Calculated properties

PBEsol predicts that a neutral Hf vacancy (site 2 of 4) in VHf4TaC6 [P1] (36-atom cell) has a DOS near EF (about ±0.4 eV) of 0.279 states/eV per atom.
r2SCAN+SOC predicts that AuInBi [C2/m] has a DOS near EF (about ±0.4 eV) of 0.358 states/eV per atom.
HSE06 gives a Vac_{Al} (q = 0) center (12-fold site) in V2Al3 [C2/m] (simulation box of 30 atoms) a DOS near EF (about ±0.4 eV) of 0.374 states/eV per atom.
HSE06 predicts that a Vac_{V} (q = 0) center in VCuAl [I4mm] (simulation box of 27 atoms) has a DOS near EF (about ±0.4 eV) of 0.287 states/eV per atom.